With rev-vdW-DF2, we obtain for splitting of chemisorbed SiIOH into adsorbed SiOH and an iodine adatom on Si-terminated MoSi2(112) with the tetragonal structure a Si-I separation at the saddle point for the dissociating bond of 2.73 Å, a TS imaginary mode frequency with a frozen slab (absolute value) of 8 1/cm, a net charge on the adsorbate at the saddle point (Bader partitioning) of -0.21 e and a change in forward activation energy on including zero-point energy of -0.02 eV. With rev-vdW-DF2, we obtain for dissociation of adsorbed SiH2I into SiH2* and I* on Si-terminated NbSi2(10-12) (remark: the saddle has no imaginary mode on a rigid slab) a Si-I separation at the saddle point for the dissociating bond of 3.24 Å, a net charge on the adsorbate at the saddle point (Bader partitioning) of -0.58 e and a change in forward activation energy on including zero-point energy of 0.00 eV. With rev-vdW-DF2, we obtain for SiIOH* → SiOH* + I* on Ru/Si-terminated RuSi(110) with the CsCl structure a Si-I separation at the saddle point for the dissociating bond of 2.69 Å, a TS imaginary mode frequency with a frozen slab (absolute value) of 29 1/cm, a net charge on the adsorbate at the saddle point (Bader partitioning) of 0.18 e and a change in forward activation energy on including zero-point energy of -0.01 eV. With rev-vdW-DF2, we obtain for the surface dissociation step SiI2* + * → SiI* + I* on Co/Si-terminated CoSi(100) a Si-I separation at the saddle point for the dissociating bond of 3.30 Å, a TS imaginary mode frequency with a frozen slab (absolute value) of 24 1/cm, a net charge on the adsorbate at the saddle point (Bader partitioning) of -0.18 e and a change in forward activation energy on including zero-point energy of -0.01 eV. With rev-vdW-DF2, we obtain for I transfer from adsorbed SiBrI2 to the Si/Ti-terminated C54-TiSi2(131) surface (unit cell with a < b < c) to give SiBrI* and I* a Si-I separation at the saddle point for the dissociating bond of 3.19 Å, a TS imaginary mode frequency with a frozen slab (absolute value) of 61 1/cm, a net charge on the adsorbate at the saddle point (Bader partitioning) of -0.81 e and a change in forward activation energy on including zero-point energy of -0.01 eV.